Computed values

Calculations on the (1 0 0) surface plane of Hf3ZrTi2N6 [C2/m, #12] (slab thickness = 4.7 Å) with SevenNet-0 (machine-learned potential) yield a surface formation energy of 2.53 J/m2.
With LDA (VWN), we obtain for the (001) surface of rock-salt ZnO [Fm-3m] (6.4 Å film) (remark: doubtful: it includes the strain energy of another functional's geometry) a surface formation energy of 1.00 J/m2.
Calculations on the (10-10) surface plane of ordered Zr0.5Hf0.5C [R-3m, #166] (slab thickness = 3.8 Å) with PET-OMat-S (machine-learned potential) yield a surface formation energy of 2.67 J/m2.
With MACE-MPA-0 (machine-learned potential), we obtain for the (100) surface of RuNiSi2 [P21] (13.7 Å film) a surface formation energy of 2.10 J/m2.
Calculations on the (10-10) surface plane of TiNbRu4Al2 [R-3m, #166] (slab thickness = 6.2 Å) with DFT-PBE (remark: doubtful: it includes the strain energy of another functional's geometry) yield a surface formation energy of 2.71 J/m2.
Calculations on the (0 0 1) surface plane of B1 sodium hydride (slab thickness = 21.5 Å) with WC (remark: doubtful: it includes the strain energy of another functional's geometry) yield a surface formation energy of 0.22 J/m2.
Calculations on the (001) surface of WMo2 [Fmmm] (13.3 Å film) with DFT (LDA) yield a surface formation energy of 3.37 J/m2.
Calculations on the (0001) surface of rhombohedral Sb [R-3m] (11.0 Å film) with DFT (LDA) yield a surface formation energy of 0.32 J/m2.
Calculations on the (10-10) surface plane of CaCdPb [P-62m, #189] (slab thickness = 13.3 Å) with PET-OMAD-S (machine-learned potential) yield a surface formation energy of 0.72 J/m2.
Calculations on the (1 1 0) surface plane of MnFeNi2 [Pmmm, #47] (slab thickness = 4.0 Å) with SevenNet-0 (machine-learned potential) (remark: not the ground state) yield a surface formation energy of 1.46 J/m2.
Calculations on the (11-20) surface plane of In2GaPAs2 [P3m1, #156] (slab thickness = 6.2 Å) with MACE-MPA-0 (machine-learned potential) yield a surface formation energy of 0.52 J/m2.
Calculations on the (1 0 1) surface plane of cupric oxide (CuO) [P42/mmc, #131] (slab thickness = 7.7 Å) with revPBE+D3(BJ) (remark: doubtful: it includes the strain energy of another functional's geometry) yield a surface formation energy of 1.21 J/m2.
With DFT-PBEsol, we obtain for the (0 1 0) surface plane of TiPtSi [Pnma, #62] (slab thickness = 7.6 Å) a surface formation energy of 2.54 J/m2.
Calculations on the (110) surface of TiMoN [I41md] (5.9 Å film) with optB88-vdW yield a surface formation energy of 2.86 J/m2.
With DFT-PBE, we obtain for the (1 1 0) surface plane of barium yttrium tantalate (Ba2YTaO6) [Fm-3m, #225] (slab thickness = 12.0 Å) a surface formation energy of 1.25 J/m2.
Calculations on the (1 0 0) surface plane of LaNiSi [I41md, #109] (slab thickness = 8.4 Å) with DFT-PBE yield a surface formation energy of 1.26 J/m2.
With DFT-PBEsol, we obtain for the (1 0 0) surface plane of Sr2TiSnO6 [I4/m, #87] (slab thickness = 5.6 Å) (remark: doubtful: it includes the strain energy of another functional's geometry) a surface formation energy of 1.06 J/m2.
With MACE-MPA-0 (machine-learned potential), we obtain for the (0 1 0) surface plane of ordered Ta0.25Nb0.75O2 [Cmmm, #65] (slab thickness = 10.4 Å) a surface formation energy of 0.95 J/m2.
Calculations on the (100) surface of AlNO4 [I-4] (6.9 Å film) with DFT-PBE yield a surface formation energy of -0.59 J/m2.
Calculations on the (0 1 0) surface plane of ordered Zr0.5Ti0.5S2 [P21/m, #11] (slab thickness = 5.5 Å) with DFT-PBE (remark: doubtful: it includes the strain energy of another functional's geometry) yield a surface formation energy of 0.66 J/m2.
With DFT-PBE, we obtain for the (11-20) surface of TiNiSi4 [R-3m] (7.3 Å film) a surface formation energy of 1.41 J/m2.
With PET-OMat-S (machine-learned potential), we obtain for the (1 0 0) surface plane of Ga2AlPAs2 [I-4m2, #119] (slab thickness = 4.0 Å) a surface formation energy of 0.52 J/m2.
With DFT-PBEsol, we obtain for the (1 1 0) surface plane of CoCuAl2 [P4/mmm, #123] (slab thickness = 8.1 Å) a surface formation energy of 1.78 J/m2.
With DFT-r2SCAN, we obtain for the (0 0 1) surface plane of α-cristobalite silica (slab thickness = 5.3 Å) (remark: doubtful: it includes the strain energy of another functional's geometry) a surface formation energy of 2.21 J/m2. In experiments on SiO2 (amorphous), the mean surface energy is 0.259 J/m² (296 K, surface enthalpy, dried precipitated silica gel, heat of solution calorimetry).
Calculations on the (100) surface of AgCu2AuSn2 [I4mm] (6.2 Å film) with DFT-PBEsol yield a surface formation energy of 0.93 J/m2.
Calculations on the (1 1 0) surface plane of MnCoAlSi [F-43m, #216] (slab thickness = 7.9 Å) with MACE-MPA-0 (machine-learned potential) yield a surface formation energy of 1.55 J/m2.
With DFT-PBEsol, we obtain for the (0001) surface plane of hexagonal close-packed lutetium (slab thickness = 8.0 Å) a surface formation energy of 1.27 J/m2.
Calculations on the (11-20) surface plane of NiCuAl [P3m1, #156] (slab thickness = 5.3 Å) with MACE-MPA-0 (machine-learned potential) yield a surface formation energy of 1.45 J/m2.
With DFT (LDA), we obtain for the (0 0 1) surface plane of CrB-type vanadium monoboride (slab thickness = 5.9 Å) (remark: doubtful: it includes the strain energy of another functional's geometry) a surface formation energy of 4.42 J/m2.
With DFT-PBEsol, we obtain for the (0001) surface plane of hcp nickel [P63/mmc, #194] (slab thickness = 4.1 Å) (remark: doubtful: it includes the strain energy of another functional's geometry) a surface formation energy of 2.20 J/m2. In experiments on Ni (phase not stated), the mean surface energy is 1.81 J/m² (at melting point).
With DFT-PBEsol, we obtain for the (10-10) surface plane of LiAg [P63/mmc, #194] (slab thickness = 5.1 Å) (remark: doubtful: it includes the strain energy of another functional's geometry) a surface formation energy of 0.77 J/m2.
With DFT (LDA), we obtain for the (010) surface of Mg5ZnO6 [Cmmm] (19.0 Å film) (remark: doubtful: it includes the strain energy of another functional's geometry) a surface formation energy of 1.16 J/m2.